We ran DFT-HSE06 on LiCuO (space group I4/mmm) and found that its theoretical band gap is 2.42 eV.
When Sc3Mg5Cu5Sn8 (space group R3m) is calculated with DFT-r2SCAN, the density is 5.52 g/cm³, the energy above competing phases is 125 meV/atom, the cohesive energy is 3.40 eV/atom and the states at Fermi level is 0.37 per eV per atom.